Simulation summary

Crystal  Space group  Functional  Bulk modulus K [GPa]
monoclinic vanadyl arsenate (VO(AsO4))  #5  DFT-r2SCAN  40